compound & space group & system & method & remark & result \\
\hline
gas-phase reaction MoH6 → MoH5 + H & - & - & PBE0-D3(BJ) & - & Mo-H distance to the leaving ligand in the reactant 1.681 Å; total Wiberg-Mayer bond order to the leaving ligand 0.91; relaxed force constant of the bond that breaks 220 N/m; Bader charge on the leaving ligand in the reactant -0.32 e; electronic dissociation energy to unrelaxed fragments 277 kJ/mol \\
alpha-quartz SiO$_2$ & P3$_2$21, trigonal & complex of H at an interstitial site and a B-for-Si substitution, charge +1, spin 1/2, about C1 symmetry, nucleus: B with 4 O at 1.37 to 1.60 Å, part of the defect, 1.48 Å from the atom with the most spin & HSE06 hybrid DFT & HSE06, which gave the structure, may spread the hole too far; in a test radical the isotropic part was over 25% off the all-electron value & isotropic ¹¹B hyperfine coupling a -21.3 MHz; axial ¹¹B hyperfine coupling b (A∥ = a + 2b) -2.60 MHz \\
2% biaxially compressed free-standing ML 2H-MoS$_2$ containing one S_Mo defect & - & - & rev-vdW-DF2 & not checked against measurements & formation energy when neutral (from α-S and bcc Mo) 6.51 eV; formation energy when neutral (Mo-rich) 7.83 eV; formation energy when neutral (S-rich) 3.87 eV \\
bare Cu(111) & - & reaction Ru(dmbd)(CO)3 → Ru(dmbd)(CO)2* + CO* (Ru(dmbd)(CO)3 = tricarbonyl(2,3-dimethylbutadiene)ruthenium) at a full inhibitor layer of ethanol (bound by EtOH → C2H5O* + ½ H2; 4.7 per nm²), less one molecule per cell,, 1.48 nm² cell, gas at 10 Pa & transition-state theory on rev-vdW-DF2//r2SCAN+rVV10 & not checked against measurements; an unconfirmed saddle; the inhibitors move aside, over an unknown barrier; the top may be a constrained point on the way into the layer; with estimated vibrations & log10 of the rate constant of the reaction from the adsorbed state in s⁻¹ (250 °C) 1.7 \\
zinc-blende GaAs & F$\bar{4}$3m, cubic & Ti-for-Ga substitution, M$_{tot}$ = 1 μ_B at q = 0, M$_{tot}$ = 2 μ_B at q = -1 & HISS & such values missed their lab check & emission width at 0 K (electron capture at charge 0) 0.11 eV; emission width at 0 K (hole capture at charge -1) 0.12 eV \\
organosilicate glass (SiCOH) with two methyl groups to three Si (modelled as Si27C18O45H54) & - & reaction Si-O + H2O → Si-OH + H-O of one molecule with one Si-O bond, at one 1.62 Å bond picked as typical, with the attacked Si bonded to 3 O and 1 C, and the leaving O to 2 Si at an angle of 150° to the bond & rev-vdW-DF2 on r2SCAN+rVV10 geometries & not checked against measurements; the glass is a bond-switching model & energy of the molecule beside the bond before it reacts (relative to the free gas and the empty glass) -0.22 eV \\
zinc-blende InAs & F-43m & Mg on In's site, charge -1, no free-carrier scattering, 1e20 defects/cm³ & PBEsol (partly with r2SCAN force constants) + T-matrix and Boltzmann transport & the same calculation in r2SCAN missed its lab check on dopants that give free carriers; the defect's scattering is probably a little low; the change in the bonds probably reaches beyond the atoms calculated; the host's gap nearly or wholly closes in this functional & lattice thermal conductivity at 300 K (free paths limited by boundaries to 20 nm) 2.74 W/(m K); lattice thermal conductivity at 300 K (free paths limited by boundaries to 100 nm) 5.35 W/(m K); lattice thermal conductivity at 300 K (free paths limited by boundaries to 1000 nm) 9.88 W/(m K) \\
amorphous InGaZnO$_4$ quenched at 270 K/ps & - & O atom (bonded to 2 In and 1 Ga; 3.28 Å from the defect) at an O vacancy holding one H (charge -1; as H on metal; the missing O was bonded to 1 In, 1 Ga and 1 Zn; nearest metals Zn at 1.6 Å, In at 2.0 Å, Ga at 2.5 Å, Zn at 3.1 Å and Zn at 3.5 Å) & LAK on r2SCAN geometries & such values missed their lab check; a learned potential made the glass; it may ionize in a larger cell; metals trap two of the electrons, and in HSE06 such forms are almost never as stable as charge +1; includes a lasting rearrangement of the glass & quadrupole coupling C_Q of ¹⁷O 3.88 MHz \\
Mo & Im-3m & S on Mo's site at the 1/2⟨111⟩ edge dislocation, Burgers vector 1/2⟨111⟩, line along ⟨112⟩, glide plane (110), one defect per 7.7 Å of line & GGA-PBEsol & the same calculation in r2SCAN missed its lab check in other metals & binding energy to the dislocation (positive if they attract) 1.83 eV \\
amorphous HfO2 with 6.7 OH per nm² & - & O atom (bonded to O and 2 Hf of the surface) of adsorbed atomic O, coverage 0.84 per nm² & PBEsol ΔSCF on r2SCAN+rVV10 geometries & not checked against measurements; one small patch, and a learned potential made the glass; a bond of the surface opens; less sure, as electrons probably drifted into a level that the hole pulls down & core-level O 1s binding-energy shift (relative to O bonded to 2 H in gaseous H2O) -3.36 eV \\
the aqueous cleavage of the Si-As bond of Si(OH)3-AsH2 (a cluster model of arsenic-doped silicon) by water & - & 3 further explicit waters, in pure water, associative path & r2SCAN-D4/SMD//B3LYP-D4 & this method missed its lab check; the change with temperature is unreliable & log10 of the Eyring rate per bond in s⁻¹ (80 °C, in pure water) 1.6; log10 of the Eyring rate per bond in s⁻¹ (160 °C, in pure water) 2.4 \\
a free-standing (001) film of 6 cation layers cut from β (C2/m) Ga2O3 & - & indexed on a 12.2 × 3.0 × 5.8 Å cell, 2×1 cell, with 2 × (O replaced by 2 F) on each face per 37 Å² cell & one-shot HSE06 on r2SCAN+rVV10 orbitals and geometries & not checked against measurements & surface energy (mean of both faces, relative to the crystal and free HF and H2O at 0 K) -0.30 J/m²; energy relative to the bulk β (C2/m) phase and free HF and H2O at 0 K -58.1 meV per cation; energy change from the bare film (per O replaced by 2 F, taking up HF and giving off H2O, negative if favorable) -2.031 eV; change in ionisation energy from the bare film (from the bulk band edge, mean of both faces) 0.59 eV \\